Calculated properties

1. YCp3 adsorbed on hydroxylated α-Al2O3(0001), with 15.3 bridging OH per nm², molecular adsorbate, areal density 0.73 nm⁻²: ωB97M-V//r2SCAN+rVV10 (remark: not checked against measurements) adsorption energy E<sub>ads</sub> (negative = exothermic) -1.02 eV
2. amorphous 5:1:3 indium-gallium-zinc oxide, In atom (bonded to 5 O; 3.33 Å from the defect) at an O vacancy (charge +2; the missing O was bonded to 2 In and 2 Zn; nearest metals In at 2.4 Å, Zn at 2.5 Å, Zn at 2.5 Å, In at 2.7 Å and Zn at 3.0 Å): HSE06 on r2SCAN geometries (remark: such values missed their lab check, which had only other elements; a learned potential made the glass) ¹¹⁵In C_Q 260 MHz
3. NiCp adsorbed on Al/Ni-terminated NiAl(110) precovered with 12.2 Al per nm², A = 1.64 nm²: rev-vdW-DF2 shortest Ni–Al bond length between adsorbate and surface 2.36 angstrom, shortest bond from adsorbate Ni to surface Ni 2.77 angstrom, shortest C–Al bond length between adsorbate and surface 2.12 angstrom, d<sub>max</sub>(C-C) within the adsorbate 1.48 angstrom, largest Ni-C bond length inside the adsorbate 2.25 angstrom
4. Si_C near the interface of SiO<sub>2</sub> with the polar (0001) and (000-1) faces of 4H-SiC, 4H-SiC(000-1) C face against SiO<sub>2</sub>, interface 2, 3.0 Å into the 4H-SiC, 4 Si nearest neighbours: HSE (remark: one site in one model; one charge is only metastable; this method missed its lab check) 0/-1 trap level above the valence band edge of 4H-SiC 3.58 eV, thermodynamic charge-transition level ε(0/-1) below the conduction-band minimum of 4H-SiC -0.45 eV, E<sub>t</sub> − E<sub>v</sub> (0/-1), a-SiO<sub>2</sub> 5.98 eV, depth of the (0/-1) defect level below the conduction band edge of amorphous SiO<sub>2</sub> 1.50 eV, 0/-2 trap level above the valence band edge of 4H-SiC 3.30 eV, thermodynamic charge-transition level ε(0/-2) below the conduction-band minimum of 4H-SiC -0.16 eV
5. amorphous SiO2 with 4.1 OH per nm², reaction O-H* + Ru(EtCp)2 → O-Ru(EtCp)* + EtCpH (Ru(EtCp)2 = bis(ethylcyclopentadienyl)ruthenium) at a full inhibitor layer of dichlorodimethylsilane (bound by SiMe2Cl2 + H* → SiC2H6Cl* + HCl; 2.8 per nm²), 1.45 nm² cell, gas at 10 Pa: transition-state theory on rev-vdW-DF2//r2SCAN+rVV10 (remark: not checked against measurements; one patch of a glass that a learned potential made; the slab has a lower form; with estimated vibrations) Arrhenius parameter E<sub>a</sub> for the rate constant from the adsorbed state at 250 °C 2.30 eV, log10 of the forward rate constant from the adsorbed state (s⁻¹) at 250 °C -11.0, log10 of the reverse rate constant in s⁻¹ at 250 °C 9.8, Arrhenius activation energy of the gaseous product's desorption step, 250 °C 0.63 eV, 250 °C desorption rate constant of the gaseous product, as log10(k/s⁻¹) 11.7, log10 of the reaction probability at 250 °C -25.0
6. amorphous 1:3:6 indium-gallium-zinc oxide, Ga atom (with a share of the trapped electrons; neighbours O at 1.85, 1.90 and 1.91 Å; nearest metal Ga at 2.37 Å; 4.1 Å from the defect) at an O vacancy holding one H (charge -1; as H on metal; the missing O was bonded to 1 Ga and 3 Zn; nearest metals Ga at 1.8 Å, Zn at 1.9 Å, Zn at 2.2 Å, Zn at 2.6 Å and Zn at 3.3 Å): r2SCAN ΔSCF (remark: not checked against measurements; a learned potential made the glass; metals trap two of the electrons, and in HSE06 such forms are almost never as stable as charge +1; without the cell's charged background, about 0.2 eV higher per unit of positive charge) Ga 2p core-level binding energy shift relative to the Ga average in the defect-free film -0.28 eV
7. one V atom on free-standing 1L 1H-MoS<sub>2</sub> with a 21.8°-misoriented 5-7 tilt boundary with S-S bonds, where the atom settles on the sheet: r2SCAN+rVV10 (remark: this method missed its lab check) vertical distance from the sheet midplane 1.61 angstrom
8. diamond cubic silicon in Fd-3m, Au<sub>Si</sub>-Al<sub>Si</sub> pair, M<sub>tot</sub> = 2 μ_B at q = 0, M<sub>tot</sub> = 1 μ_B at q = -1: HSE06 + one-dimensional multiphonon theory (remark: the spin is unsure; from an extrapolated curve; other routes probably dominate; such values missed their lab check badly, and real capture can be far faster) direct multiphonon-emission cross section for valence-band hole capture at 150 K, q = -1 9.4e-21 cm², direct multiphonon-emission cross section for valence-band hole capture at 450 K, q = -1 7.5e-17 cm², direct multiphonon rate coefficient for hole capture at T = 300 K into the defect with initial charge q = -1 5.9e-11 cm³/s, E<sub>a</sub> of the hole-capture cross-section σ<sub>p</sub>(T) around 300 K (initial charge state q = -1) 0.21 eV